Calculated properties

At the r²SCAN+U+rVV10 level, Cu3 O4 [P-1] shows an average volume per atom of 9.9 Å³ per atom.
At the r²SCAN+U+rVV10 level, CuCrO4 (cupric chromate) [Imma] shows an average volume per atom of 11.6 Å³ per atom.